{"compound": "(20-23) twin boundary of MoP with the WC structure", "method": "r²SCAN", "nearest-neighbor Mo-Mo distance (shortest) [angstrom]": 2.84, "min. Mo-P interatomic distance, d_min [angstrom]": 2.38, "nearest-neighbor P-P distance (shortest) [angstrom]": 2.29}
{"compound": "interstitial O in amorphous InGaZnO4", "system": "at a site where it rests at charge 0 as a peroxide ion, with O bonded to Ga at 1.91 Å, Ga at 2.08 Å, and O bonded to Zn at 2.00 Å, In at 2.17 Å, Fermi level at the conduction band minimum, against ½O2", "method": "HSE06 (relaxed in HSE06)", "remark": "a learned potential made the glass; not checked against measurements, and a related check on crystals missed; one site in one model", "defect formation energy, q = 0 [eV]": 1.06}
{"compound": "an O vacancy near the interface of amorphous HfO2 on amorphous In3GaZn2O8", "system": "6.4 Å into the amorphous In3GaZn2O8 from interface 1", "method": "TASK", "remark": "one site in one model; one charge is only metastable; the glass itself may hold the carrier; a lower structure may be missing; the same calculation in HSE06 missed its lab check", "(+2/+1) charge transition level above the VBM of amorphous In₃GaZn₂O₈ [eV]": 2.71}
{"compound": "zinc blende GaN co-doped with 4.17% Zn and 4.17% Zr on the cation sites", "system": "fully relaxed Ga₄₄Zn₂Zr₂N₄₈ supercell, one special quasi-random structure", "method": "r2SCAN+rVV10", "unit-cell volume per cation site [Å^3]": 23.01}
{"compound": "bare W(110)", "system": "reaction [CH3S]* + MoCl5 → Cl* + [CH3S]MoCl4 at a full inhibitor layer of methanethiol (bound by MeSH → CH3S* + ½ H2; 8.1 per nm²), less one molecule per cell,, 1.48 nm² cell", "method": "rev-vdW-DF2//r2SCAN+rVV10", "remark": "not checked against measurements; from a constrained structure, not a true saddle; the products lie above the transition state; the reference layer relaxed to a lower form", "transition-state level, with the zero of energy at the separated reactants [eV]": -0.51}
{"compound": "cadmium-doped P6₃mc GaN with 2.08% substitution on the gallium sublattice (9.2×10²⁰ dopant atoms/cm³)", "system": "periodically repeated neutral dopants, lattice constants fixed at the undoped r2SCAN values, no SOC", "method": "LAK on r2SCAN geometries", "remark": "the same calculation in HSE06 missed its lab check", "optical mass for E ∥ c in the rigid-band model of the undoped crystal at matched hole density [m_e]": 1.50, "conductivity effective mass perpendicular to c for the undoped host with rigid bands at the same hole concentration [m_e]": 1.46}
{"compound": "unsupported (011) nanosheet comprising 8 cationic layers of orthorhombic Pca21-ZrO₂", "system": "polar axis along c, 2 O per surface replaced by 2 F each, per 38 Å² cell", "method": "r2SCAN on r2SCAN+rVV10 geometries", "remark": "not checked against measurements; it may have no barrier to the lower form; only metastable", "vacuum level on the side the polarization points toward minus that on the opposite side [eV]": -1.45}
{"compound": "polar orthorhombic (Pca21) HfO2 with Ba on 9.38% of the cation sites and compensating vacancies on 4.69% of the O sites", "system": "stress-free, one quasi-random Hf29Ba3O61 cell", "method": "LDA", "remark": "not checked against measurements; a more distorted form of the stress-free polar phase is lower", "one third of the trace of the optical dielectric tensor": 5.10}
{"compound": "wurtzite GaN", "space_group": "P63mc", "system": "Sb on Ga's site, net spin 1 μB at charge +1 and 0 μB at charge 0", "method": "HISS", "remark": "one vibration describes it poorly; such values missed their lab check", "electron–phonon coupling strength (Huang–Rhys factor) in charge state +1, from the geometry of charge state 0": 41, "ħΩ (charge +1, +1/0 configuration coordinate) [meV]": 35, "electron–phonon coupling strength (Huang–Rhys factor) in charge state 0, from the geometry of charge state +1": 25, "ħΩ (charge 0, +1/0 configuration coordinate) [meV]": 34, "free-to-bound emission linewidth at 0 K (hole capture in charge state 0) [eV]": 0.48}
{"compound": "pyridine adsorbed on chlorinated rutile TiO2(110), with 2.6 terminal Cl and 2.6 bridging Cl per nm²", "system": "0.87 intact molecules per nm²", "method": "HSE06-D3//r2SCAN+rVV10", "remark": "not checked against measurements; depends on the slab's thickness", "adsorbate binding energy E_b (more negative = stronger binding) [eV]": -1.67}
{"compound": "3C-SiC (space group F-43m) doped with 1.8×10²¹ cm⁻³ B occupying 3.7% of the Si sites", "system": "periodically repeated neutral dopants, lattice constants fixed at the undoped r2SCAN values, no SOC", "method": "HSE06 on r2SCAN geometries", "remark": "not checked against measurements", "VBM position above E_F in the charged, jellium-compensated undoped cell with the same hole count [eV]": 0.214}
{"compound": "α-cristobalite SiO₂(101) slab terminated by 4.9 single Si–OH groups per nm² of surface", "system": "etch step (*O)3ZrF + HF(g) → (*O)2ZrF2···*OH (HF adding across the Zr-O back bond; Zr in place of the reacting Si atom), in-plane cell area of 1.63 nm²", "method": "RPBE//r2SCAN+rVV10", "remark": "r2SCAN+rVV10 missed its lab check on barriers; a lower path may exist", "transition-state energy minus the sum of the isolated reactant energies [eV]": -0.02, "reverse barrier [eV]": 0.37}
{"compound": "surface reaction BF₃_ads → BF₂_ads + F_ads on single-crystal Ir(211)", "method": "harmonic transition-state theory on optB88-vdW//rev-vdW-DF2", "remark": "the same calculation in rev-vdW-DF2 missed its lab check on barriers", "log10 of the forward rate coefficient in s⁻¹ at 200 °C": 7.8, "log10 of the forward rate coefficient in s⁻¹ at 300 °C": 8.4, "log10 of the forward rate coefficient in s⁻¹ at 400 °C": 8.9, "log10 of the reverse rate coefficient in s⁻¹ per surface site at 300 °C, for unit coverages of the reacting species": 9.9, "log10 of the reaction probability per gas-surface collision at 300 °C": -3.7}
{"compound": "amorphous In-Ga-Zn oxide (In:Ga:Zn = 1:3:2)", "system": "O atom (bonded to 3 Zn; to 1 Ga and 3 Zn without the defect; 2.33 Å from the defect) at an O vacancy (charge +2; the missing O was bonded to 1 Ga and 2 Zn; nearest metals Zn at 2.4 Å, Zn at 2.6 Å, Ga at 2.8 Å, Ga at 3.4 Å and Ga at 3.4 Å)", "method": "HSE06 on r2SCAN geometries", "remark": "such values missed their lab check; a learned potential made the glass", "¹⁷O quadrupolar coupling constant C_Q [MHz]": 5.42}
{"compound": "rock-salt MgO", "system": "Pt substitutional on Mg (Pt_{Mg}), charge q = 0, 2S = 2, n_def = 1×10²⁰ cm⁻³", "method": "r2SCAN + T-matrix and Boltzmann transport", "remark": "this method missed its lab check; leaves out scattering by the defect's spin or reorientation", "average inverse relaxation time for phonon-defect scattering at 2 THz (mass term only) [ns⁻¹]": 12, "average inverse relaxation time for phonon-defect scattering at 3 THz (mass term only) [ns⁻¹]": 530, "average inverse relaxation time for phonon-defect scattering at 4 THz (mass term only) [ns⁻¹]": 180, "average inverse relaxation time for phonon-defect scattering at 6 THz (mass term only) [ns⁻¹]": 46, "average inverse relaxation time for phonon-defect scattering at 8 THz (mass term only) [ns⁻¹]": 27, "average inverse relaxation time for phonon-defect scattering at 12 THz (mass term only) [ns⁻¹]": 22}
{"compound": "fcc Rh(100) with one adsorbed Ru atom per cell", "system": "116 Å² surface cell", "method": "r²SCAN", "remark": "not checked against measurements; a lower electronic state was found but not used", "share of surface-reflected electrons that conserve k∥": 0.62, "fraction of electrons undergoing interband reflection": 0.36}